Computed values

Formula	Space group	Functional	Result
intermetallic Sr3Au4In2Ga2	P-3m1	r2SCAN	colour parameter L* 81; color coordinate a* 5; colour coordinate b* 2; C*ab 5
Y2MnCuC (yttrium manganese copper carbide)	P4/mmm	r2SCAN	mean atomic volume 19 Å³ per atom